Crystal, Method, Minimum distance across the interface d_min [Å], Interface dipole [eV]
P63/mmc Ti2AlC(0001) on P4/mbm RbAlF4(100), r²SCAN+rVV10, 2.10, 2.39